Calculated properties

Task: estimate the HSE06 result for triclinic Cs$_{2}$Hg$_{3}$Sn$_{2}$S$_{8}$ (P$\bar{1}$, no. 2).
Answer: Voigt–Reuss–Hill shear modulus 4.62 GPa, polycrystalline Young's modulus (Hill) 11.87 GPa, Poisson's ratio (Hill) 0.284, longitudinal sound speed in the polycrystalline material 1.806 km s⁻¹, transverse wave speed c$_{T}$ in a polycrystalline solid 0.992 km s⁻¹ and elastic Debye temperature θ$_{D}$ 103.6 K